Simulation summary

formula, space group, theory, lattice constant a [Å], unit-cell parameter b [Å], c-axis lattice parameter [Å]
ZrSi2N4, Pm, PBE, 7.857, 3.087, 7.865